DFT results

At the r2SCAN ΔSCF on r2SCAN+rVV10 geometries level, an N atom (in C2H6N; bonded to 2 C, and to 2 Mo of the surface) of reacted Ta(NMe2)5 (split into C8H24N4Ta (on Mo) and C2H6N (on Mo)) on Mo(110) (clean surface) (coverage 0.89 per nm²) (remark: its lab check passed, but had no case like this; other products may be lower) shows a core-level N 1s binding energy (from the Fermi level, calibrated to one measured line) of 398.48 eV. At the DD-PBE0 on HSE06 geometries level, the hydrogen-fluorine pair (Hᵢ–Fᵢ) in m-zirconium dioxide (charge -1, spin 1/2, about C1 symmetry, nucleus: Zr with 7 O at 2.05 to 2.28 Å, 5.74 Å from the atom with the most spin) (remark: this charge is never the stable one) shows a net spin on the atom (in its Voronoi cell) of 0.005 electrons. At the optB88-vdW//r2SCAN+rVV10 level, the reaction [C5HF6O2]* + Mo(CO)6 → [C5HF6O2]Mo(CO)5* + CO at a full inhibitor layer of hexafluoroacetylacetone (enol) (bound by Hhfac + OH* → C5HO2F6* + H2O; 2.7 per nm²), less one molecule per cell, on amorphous Al2O3 with 7.2 OH per nm² (1.11 nm² cell) (remark: not checked against measurements; one patch of a glass that a learned potential made; the slab has a lower form) shows a transition-state energy (relative to the separated reactants) of 1.09 eV, an activation barrier (from the adsorbed state) of 1.79 eV, a reaction energy (from the separated reactants to the adsorbed products) of 1.03 eV and a reaction energy (from the separated reactants to the separated products) of 1.04 eV. At the transition-state theory on rev-vdW-DF2//r2SCAN+rVV10 (no better than guessing on published processes) level, the initial uptake of bis(2,4-dimethylpentadienyl)ruthenium with no inhibitor on (100) face of Cu₂O with 5.6 bridging OH groups per square nanometer, as a model of natively oxidized copper, against amorphous SiO₂ with 4.1 OH groups per square nanometer (precursor at 10 Pa) (remark: this method missed its lab check on sticking probabilities; first steps on ideal surfaces, not a film's selectivity; one patch of a glass that a learned potential made; the slab has a lower form; this approach missed its lab check on selectivity; uptake on SiO2 is rough; uptake on oxidised Cu may be too low) shows a log10 of the uptake rate on oxidised Cu over that on SiO2 (150 °C) of -0.7, a log10 of the uptake rate on oxidised Cu over that on SiO2 (250 °C) of -0.8 and a log10 of the uptake rate on oxidised Cu over that on SiO2 (350 °C) of -0.6.